Calculated properties

| Compound | Method | Remark | Result |
|---|---|---|---|
| rhombohedral KDyS2(0001) with a cubic SrF2(111) overlayer | r²SCAN+rVV10 | - | work of separation 0.269 J/m²; shortest distance across 2.77 Å; interface dipole 0.705 eV |
| α-CdP2(100) with a rhombohedral MoS2(0001) overlayer | r²SCAN+rVV10 | - | work of separation 0.375 J/m²; shortest distance across 2.88 Å; interface dipole 0.0747 eV |
| TiSi2(001) [Fddd] with a fcc Cu(111) overlayer, fit 2 | r²SCAN+rVV10 | - | work of separation 3.18 J/m²; shortest distance across 2.29 Å; contact potential 1.08 eV |
| tetragonal GeO2(100) with a bcc Cr(100) overlayer | r²SCAN+rVV10 | this method failed a lab check: work of separation | work of separation 3.53 J/m² |
| cubic TiN(100) with a monoclinic CoGe(100) overlayer, fit 2 | r²SCAN+rVV10 | - | work of separation 1.76 J/m²; shortest distance across 1.87 Å; contact potential 1.90 eV |
| rhombohedral Y2C(0001) with a hexagonal Mg(0001) overlayer | r²SCAN+rVV10 | - | work of separation 1.70 J/m²; shortest distance across 3.23 Å; contact potential -0.124 eV |
| Cmcm ZrSi2(010) on P-4m2 Ga2AsP(001) [zincblende (100)] | r²SCAN+rVV10 | this method failed a lab check: work of separation | work of separation 2.11 J/m² |
| γ′-Cu3Al(021) with a cubic TiN(100) overlayer, fit 2 | r²SCAN+rVV10 | - | work of separation 1.61 J/m²; shortest distance across 2.08 Å; contact potential -1.95 eV |
| cubic InAs(110) with a zinc-blende ZnTe(110) overlayer | r²SCAN+rVV10 | - | work of separation 1.11 J/m²; shortest distance across 2.42 Å; interface dipole 0.0911 eV |
| anti-ThCr2Si2-type Gd2BiO2(001) with a tetragonal Sn(100) overlayer | r²SCAN+rVV10 | - | work of separation 2.17 J/m²; shortest distance across 3.19 Å; contact potential 0.0825 eV |
| cubic InP(100) with a monoclinic Ba2ZnO3(001) overlayer, fit 2 | r²SCAN+rVV10 | - | work of separation 0.983 J/m²; shortest distance across 2.08 Å; interface dipole -2.17 eV |
| hexagonal Ba4Ta2O9(0001) with a cubic InAs(110) overlayer, fit 2 | r²SCAN+rVV10 | - | work of separation 0.591 J/m²; shortest distance across 2.13 Å; interface dipole 2.65 eV |
| hexagonal BaNiO3(11-20) with a tetragonal VNi3(001) overlayer | r²SCAN+rVV10 | this method failed a lab check: work of separation | work of separation 4.20 J/m² |
| fcc Cu(111) with a tetragonal Ta4N5(001) overlayer, fit 2 | r²SCAN+rVV10 | - | work of separation 2.06 J/m²; shortest distance across 2.09 Å; contact potential -2.07 eV |
| orthorhombic Na2PtO2(001) with a rock-salt HoAs(100) overlayer | r²SCAN+rVV10 | this method failed a lab check: work of separation | work of separation 0.639 J/m² |
| hexagonal CuScO2(10-10) with a rhombohedral NiBr2(0001) overlayer | r²SCAN+rVV10 | - | work of separation 0.304 J/m²; shortest distance across 3.21 Å; interface dipole 0.238 eV |
| ferroelectric orthorhombic ZrO2(100) with a tetragonal Pd4Se(001) overlayer | r²SCAN+rVV10 | this method failed a lab check: work of separation | work of separation 1.34 J/m² |
| rhombohedral ZnSnF6(01-12) with a hexagonal La(0001) overlayer | r²SCAN+rVV10 | this method failed a lab check: work of separation | work of separation 6.61 J/m² |
| tetragonal Cu2CdSnS4(103) with a cubic AlP(110) overlayer, fit 3 | r²SCAN+rVV10 | - | work of separation 1.11 J/m²; shortest distance across 2.20 Å; interface dipole 0.567 eV |
| Sn(100) on LaAlO3(10−14) (rhombohedral perovskite structure) | r²SCAN+rVV10 | this method failed a lab check: a work of adhesion's change between two substrates | work of separation 0.780 J/m²; work of adhesion (at most twice the metal's surface energy) 0.778 J/m²; contact angle 71.9 degrees |
| tetragonal Zr3GeO8(001) with a hexagonal YGa2(0001) overlayer | r²SCAN+rVV10 | this method failed a lab check: work of separation | work of separation 2.15 J/m² |
| P4/nmm CaHCl(001) on Fd-3m Si(110), fit 3 | r²SCAN+rVV10 | - | work of separation 0.234 J/m²; shortest distance across 3.47 Å; interface dipole 0.0895 eV |
| orthorhombic NiSi(011) with an orthorhombic Nb3B4(001) overlayer | r²SCAN+rVV10 | - | work of separation 4.12 J/m²; shortest distance across 2.12 Å; contact potential -0.945 eV |
| fcc Pd(100) with a cubic Fe(100) overlayer | r²SCAN+rVV10 | - | work of separation 5.54 J/m²; shortest distance across 2.59 Å; contact potential -1.20 eV |
| fcc Ag(111) with a fluorite-type PtIn2(111) overlayer | r²SCAN+rVV10 | - | work of separation 1.70 J/m²; shortest distance across 2.66 Å; contact potential -0.300 eV |
| R-3m CuRhO2(01-12) on P63/mmc LiO(10-12) | r²SCAN+rVV10 | - | work of separation 2.08 J/m²; shortest distance across 1.89 Å; interface dipole 0.132 eV |
| F-43m InSb(110) on Pa-3 SrN2O6(110) | r²SCAN+rVV10 | - | work of separation 0.295 J/m²; shortest distance across 2.36 Å; interface dipole 0.0657 eV |
| Fm-3m Ag(111) on P-3m1 Pr2O3(0001) | r²SCAN+rVV10 | this method failed a lab check: work of separation | work of separation 0.738 J/m² |
| hexagonal WSe2(0001) with an orthorhombic SiS2(010) overlayer | r²SCAN+rVV10 | - | work of separation 0.207 J/m²; shortest distance across 3.67 Å; interface dipole -0.0810 eV |
| hexagonal MoTe2(0001) with a tetragonal HfO2(101) overlayer | r²SCAN+rVV10 | - | work of separation 0.499 J/m²; shortest distance across 3.29 Å; interface dipole 0.559 eV |
| P6/mmm MgB2(10-11) on Pnma TiSi(110) | r²SCAN+rVV10 | - | work of separation 2.33 J/m²; shortest distance across 1.97 Å; contact potential -0.516 eV |
| monoclinic In2Ge2O7(110) with a monoclinic Mg3P2O8(011) overlayer | r²SCAN+rVV10 | - | work of separation 0.746 J/m²; shortest distance across 1.95 Å; interface dipole 0.394 eV |